| crystal | symmetry | functional | volume [Å³/atom] |
|---|---|---|---|
| monoclinic Ir2K3Te6Y | C2/m | r²SCAN+rVV10 | 30.1 |
| cubic Os2SnTi | Fm-3m | r²SCAN+rVV10 | 15.4 |
| hexagonal Co4SiY | P-6m2 | r²SCAN | 13.8 |
| Mn2InN | I4/mmm | r²SCAN | 14.5 |